First-principles data

r²SCAN run on LiTaO2 in P63/mmc finished: electronic permittivity = 7.37, ionic permittivity = 6.69, refractive index = 2.71, birefringence = 1.156, reflectance below the gap = 0.213, electronic polarisability = 6.15 Å³ per formula unit